InAsS (No. 62) by r²SCAN+rVV10 -> energy barrier for interlayer sliding 7.31 meV Å⁻², interlayer sliding barrier (at the harder gap if there are two) 7.31 meV Å⁻²